First-principles data

Crystal  Case  Functional  Remark  Result
the reaction Si2H6* → SiH3SiH2* + H* on Mo(321) precovered with 5.4 Si per nm²  1.11 nm² cell  rev-vdW-DF2  this method missed its lab check on clean surfaces' barriers; an adsorbate has partly split; it may split as it lands  activation barrier from the adsorbed reactant 0.16 eV
AlH3(N(CH3)3)(a) → AlH3(a) + N(CH3)3(a) over Rh (111) at an Al precoverage of 11.9 per nm²  periodic surface cell of 1.01 square nanometres  RPBE//rev-vdW-DF2  the barrier may be too high, as the path starts above the reactants' lowest state; the saddle has no imaginary mode on a rigid slab; the surface itself rearranges; the layer rearranges into a higher form than its reference, and a lower one may exist; the search may have missed a lower arrangement of the layer; the saddle is mainly another motion than the bond's breaking; further bonds break past the saddle  activation barrier from the adsorbed reactant 0.61 eV; energy of the transition state relative to the gas-phase reactant -0.28 eV
reaction Ni(EtCp)2* → Ni(cyclo[C(CHCH3)CHCHCHCH])(EtCp)* + H* on Al/Ni-terminated NiAl(110) precovered with 1.8 CH3CH(CH2)CH3 per nm²  periodic surface cell of 1.64 square nanometres  RPBE//rev-vdW-DF2  the reactant is unbound in this method, so this means little  activation barrier from the adsorbed reactant 0.92 eV
reaction Al(iPr-amd)(C2H5)2* → Al(C2H5)2* + iPr-amd* on Al/Cu-terminated η2-CuAl(001) (axes b < c < a)  iPr-amd: N,N'-diisopropylacetamidinate  rev-vdW-DF2  this method missed its lab check  activation barrier from the adsorbed reactant 0.08 eV; energy of the transition state relative to the gas-phase reactant -1.17 eV